When the reaction (CH3)2NNH2* → N(CH3)2* + NH2* on Ru(0001) precovered with 1.9 chd per nm² (1.59 nm² cell, chd: 1,3-cyclohexadiene) is calculated with harmonic transition-state theory on optB88-vdW//rev-vdW-DF2 (remark: the same calculation in rev-vdW-DF2 missed its lab check on clean surfaces' barriers; any barrier to entering the layer is left out; may be too fast, as any rise to the separated fragments isn't counted), the common logarithm of the reaction probability per surface collision from the gas phase at 300 °C, layer blocking not included is 0.0. When the decomposition of surface-bound CH₃OH to surface-bound CH₂OH and H on Mo(110) with 3.6 coadsorbed PF₃ per nm² (1.12 nm² of surface per periodic cell) is calculated with harmonic transition-state theory on optB88-vdW//rev-vdW-DF2 (remark: the same calculation in rev-vdW-DF2 missed its lab check on clean surfaces' barriers; any barrier to entering the layer is left out), the common logarithm of the reaction probability per surface collision from the gas phase at 300 °C, layer blocking not included is -0.4. When the reaction chd* → cyclo[CH2CHCHCHCHCH]* + H* on Ir(111) precovered with 2.9 PF3 per nm² (1.03 nm² cell, chd: 1,3-cyclohexadiene) is calculated with harmonic transition-state theory on rev-vdW-DF2 (remark: this method missed its lab check on clean surfaces' barriers; any barrier to entering the layer is left out; may be too fast, as any rise to the separated fragments isn't counted), the common logarithm of the reaction probability per surface collision from the gas phase at 300 °C, layer blocking not included is 0.0. We ran harmonic transition-state theory on RPBE//rev-vdW-DF2 on the transfer of one hydrogen atom from HCHO* to the surface, leaving HCO*, on Rh(111) initially covered with 1.9 Cp rings/nm² (1.57 nm² of surface per periodic cell) (remark: any barrier to entering the layer is left out) and found that its common logarithm of the reaction probability per surface collision from the gas phase at 300 °C, layer blocking not included is -2.7.